{"compound": "4H-SiC (P63mc) doped with gallium to 3.0×10²¹ cm⁻³ (6.25% of the carbon sites)", "system": "periodic array of neutral dopants, site beside 4 Si (hexagonal), at the undoped r2SCAN lattice, site symmetry 3m, no spin-orbit coupling", "method": "HSE06 on r²SCAN geometries", "remark": "not checked against measurements; another form is close in energy, and other methods may prefer it; the valence band edge is ill-defined", "calculated mean energy of the lowest minority-spin impurity band in the gap (above the valence band edge) [eV]": 0.31, "calculated bottom of the lowest minority-spin impurity band in the gap (above the valence band edge) [eV]": -0.49, "calculated top of the lowest minority-spin impurity band in the gap (above the valence band edge) [eV]": 0.79, "occupancy of the lowest minority-spin impurity band in the band gap [%]": 100, "share on Ga of the lowest minority-spin impurity band in the gap [%]": 29, "weight of the lowest minority-spin in-gap impurity band on the atoms neighboring Ga [%]": 32}